Simulation summary

Calculations on In₂FeMn (space group Fm3̄m) with PET-OMat-S (machine-learned potential) (remark: without LO-TO splitting) yield a highest zone-center phonon frequency of 191 cm⁻¹.